DFT results

Task: estimate the r2SCAN ΔSCF on r2SCAN+rVV10 geometries result for a surface Zn atom (bonded to 3 O, and to N of the adsorbate; 0.3 Å above the adsorbate-free surface's top heavy atom) beside the adsorbed product of the step SiH3* → SiH2* + H* (earlier: SiH3(NiPr2) dissociates at its bond to NiPr2) on clean wz-ZnO(10-10) surface (adsorbate coverage of 0.75 per nm²) (remark: its lab check passed, but had no case like this; the product may have lower forms).
Answer: Zn 2p3/2 CLS relative to the substrate component 0.81 eV, initial-state contribution to the substrate-referenced zinc 2p3/2 binding-energy shift 0.74 eV and final-state component of the Zn 2p3/2 CLS (referenced to the substrate line) 0.07 eV